adsorbed CF2 on a bare α-Al2O3 (0001) surface, adsorbed without dissociation, 0.73/nm² by r²SCAN+rVV10 (remark: at best metastable, as a reacted form is lower in r2SCAN+rVV10) → deformation energy of the surface 0.31 eV, deformation energy of the adsorbate 0.02 eV, interaction energy of the deformed adsorbate and surface -1.73 eV, nonlocal dispersion term of the adsorption energy -0.17 eV, zero-point energy change on adsorption 0.09 eV, highest harmonic wavenumber of the adsorbate 1298 cm-1
CF3⁻ formation from gaseous (CF3)2CHOH by electron-induced ion-pair dissociation, leaving CF3CHOH⁺, parent molecule: hexafluoroisopropanol by PBE0-D3(BJ)//ωB97X-D3(BJ) (remark: not checked against measurements) → thermochemical threshold energy at 0 K 10.36 eV
HfSiO4 (I41/amd), N on O's site next to interstitial H, charge +1, spin 1/2, about C1 symmetry, nucleus: Si with 3 O at 1.60 to 1.61 Å and 1 N at 1.75 Å, 1.75 Å from the atom with the most spin by hybrid DFT (HSE06) (remark: this charge is never the stable one; the isotropic part lacks core polarization) → principal ²⁹Si hyperfine value (smallest in size) 27.8 MHz, principal ²⁹Si hyperfine value (middle in size) 28.5 MHz, principal ²⁹Si hyperfine value (largest in size) 29.0 MHz
(101)-oriented α-cristobalite SiO2 with a single-silanol surface concentration of 4.9 × 10¹⁴ cm⁻², C atom (in C9H24HfN3O3; bonded to 3 H and N; one of 3 alike) of the adsorbed product of the step O-Hf(NEtMe)3* + O3 → O-Hf(NEtMe)2(NMeCHMe-OOOH)* (earlier: Hf(NEtMe)4 binds at O-H and loses NEtMe as HNEtMe), at a coverage of 0.61/nm² by r²SCAN ΔSCF on r²SCAN+rVV10 geometries (remark: its lab check passed, but had no case like this; the product may have lower forms) → core-level C 1s binding energy (from the vacuum level of the adsorbate-free surface, calibrated to one measured line) 290.80 eV
amorphous TiO2 with 4.1 OH per nm², reaction O-[C4H12NSi]* + Ru(EtCp)2 → O-Ru(EtCp)* + [C4H12NSi]EtCp* (Ru(EtCp)2 = bis(ethylcyclopentadienyl)ruthenium) at a full inhibitor layer of bis(dimethylamino)dimethylsilane (bound by SiMe2(NMe2)2 + H* → SiC4H12N* + C2H7N; 2.0 per nm²), less one molecule per cell,, 1.46 nm² cell, gas at 10 Pa by transition-state theory on rev-vdW-DF2//r²SCAN+rVV10 (remark: not checked against measurements; an unconfirmed saddle; one patch of a glass that a learned potential made; with estimated vibrations) → log10 of the rate constant of the reaction from the adsorbed state in s⁻¹ (250 °C) -21.5
bare W(110), reaction MoCl5 → MoCl4* + Cl* at a full inhibitor layer of butyltrihydroxysilane (bound by Si(nBu)(OH)3 → SiC4H11O3* + ½ H2; 5.4 per nm²), 1.48 nm² cell, gas at 10 Pa by transition-state theory on r²SCAN+rVV10 (remark: not checked against measurements; each molecule is taken to wait as the bound ion; from a constrained structure, not a true saddle; the adsorbed precursor is ionized, so this holds only at about one per cell; the final products' energy is unknown; the inhibitors move aside, over an unknown barrier; with estimated vibrations) → log10 of the net rate per site in s⁻¹, ignoring competing reactions (250 °C) -40.3, log10 of the net rate per site in s⁻¹, ignoring competing reactions (400 °C) -29.0, log10 of the net rate per site in s⁻¹, ignoring competing reactions (550 °C) -23.7
β-Si3N4(0001), surface coverage 6.0 NH2 nm⁻² and 6.0 NH nm⁻², reaction N-Si(SiCl3)Cl2* + H → N-Si(SiCl3)Cl* + HCl (ligand's removal by a hydrogen atom; following N-H* + Si2Cl6 → N-Si(SiCl3)Cl2* + HCl; the grafted Si is bonded to one NH of the surface; SiCl3 = trichlorosilyl), cell cross-section 1.50 nm² parallel to the surface by r²SCAN+rVV10 (remark: not checked against measurements) → activation barrier (from the adsorbed state) 0.52 eV, transition-state energy (relative to the separated reactants) 0.41 eV, reverse barrier (from the adsorbed products) 0.47 eV, overall barrier (largest rise from any state to a later one, desorption included) 0.52 eV
chlorine-on-oxygen substitutional defect in amorphous indium-gallium-zinc oxide (In:Ga:Zn molar ratio of 3:2:1), on a fourfold-coordinated O site with Ga (1.88, 1.89 Å) and In (2.25, 2.29 Å) neighbors in the defect-free host by hybrid DFT (HSE06) (remark: a learned potential made the glass; not checked against measurements; one site in one model) → transition level below conduction band (+1/-1) -0.25 eV
titanium–tellurium neutral-atom pair in isolation, ΔE = E_pair − ΣE_atom, lowest electronic state identified by scalar-relativistic r²SCAN (remark: not checked against measurements; r2SCAN's free Ti atom has a configuration that isn't the lowest in CCSD(T)) → interaction energy (1 Å apart) 173.6 eV, interaction energy (1.1 Å apart) 116.8 eV, interaction energy (1.2 Å apart) 76.94 eV, interaction energy (1.3 Å apart) 51.07 eV, interaction energy (1.4 Å apart) 33.89 eV, interaction energy (1.5 Å apart) 22.30 eV
decomposition of surface-bound CH3CH to surface-bound CH3 and CH on aluminum-terminated Al3Ti(110) by harmonic transition-state theory on r²SCAN+rVV10//rev-vdW-DF2 (remark: the same calculation in rev-vdW-DF2 missed its lab check on barriers) → log10 of the forward rate constant in s⁻¹ (200 °C) -1.0, log10 of the forward rate constant in s⁻¹ (300 °C) 1.5, log10 of the forward rate constant in s⁻¹ (400 °C) 3.2, log10 of the backward rate constant in s⁻¹ (300 °C, per site at unit coverages) 0.9
Mo((CH3)3CN)2Cl2 adsorbed on Mo(110) by detailed balance with unit sticking on rev-vdW-DF2 (remark: this method missed its lab check on binding energies; some starts fell apart, so it may be short-lived) → log10 of the desorption rate constant in s⁻¹ (200 °C) -38.9, log10 of the desorption rate constant in s⁻¹ (300 °C) -28.6, log10 of the desorption rate constant in s⁻¹ (400 °C) -21.4
monoclinic HfO2, N–H complex (N_O–H_i), 3-coordinate O site, mean O–Hf bond length 2.08 Å, spin-only moments 1 μB (charge +1) and 0 μB (charge 0) by DD-r²SCAN (remark: one charge is never the lowest (negative U); the host also self-traps holes; such values missed their lab check) → vertical emission energy if radiative (hole capture at charge 0) 0.43 eV, vertical photoionization energy (hole release from charge +1) 3.10 eV
amorphous In-Ga-Zn oxide (In:Ga:Zn = 1:3:2), Zn atom (bonded to 3 O; to 4 O without the defect; 3.59 Å from the defect) at an O vacancy holding two H (charge +2; as one H on metal and a hydroxyl; the missing O was bonded to 2 In and 1 Ga; nearest metals Ga at 1.9 Å, In at 2.1 Å, In at 2.2 Å, Ga at 3.2 Å and Ga at 3.2 Å) by DFT (r2SCAN) (remark: not checked against measurements; a learned potential made the glass; without the cell's charged background, about 0.2 eV higher per unit of positive charge; with the core hole its sign may differ) → initial-state Zn 1s binding-energy shift (relative to its element's mean in the defect-free film) 0.96 eV, initial-state Zn 1s binding-energy shift (relative to the same atom without the defect) 0.80 eV
wurtzite AlN with Gd on 8.33% of the cation sites, (0001) film at -2% biaxial strain, one quasi-random Al44Gd4N48 cell by r²SCAN+rVV10 → effective coordination number of Al 4.0, mean bond length of Al 1.882 Å, effective coordination number of Gd 4.0, mean bond length of Gd 2.196 Å, effective coordination number of N 3.8, mean bond length of N 1.889 Å
reaction Si3H8* → SiH3SiH2* + SiH3* on Si-terminated C54-TiSi2(111) precovered with 8.8 Si per nm², 1.36 nm² of surface per periodic cell by harmonic transition-state theory on rev-vdW-DF2 (remark: this method missed its lab check on clean surfaces' barriers) → log10 of the forward rate constant in s⁻¹ (200 °C) 3.1, log10 of the forward rate constant in s⁻¹ (300 °C) 4.7, log10 of the forward rate constant in s⁻¹ (400 °C) 5.8, log10 of the backward rate constant in s⁻¹ (300 °C, per site at unit coverages) -2.9, log10 of the reaction probability per collision from the gas (300 °C) -7.7
a-InGaZnO4, O atom (bonded to 2 In and 2 Zn; 3.33 Å from the defect) at an O vacancy (charge +2; the missing O was bonded to 1 In, 1 Ga and 1 Zn; nearest metals Zn at 2.0 Å, Ga at 2.3 Å, In at 2.5 Å, Ga at 3.1 Å and Ga at 3.3 Å) by HSE06 on r²SCAN geometries (remark: such values missed their lab check; a learned potential made the glass; the sign means little, as η is near 1) → quadrupole coupling C_Q of ¹⁷O -1.87 MHz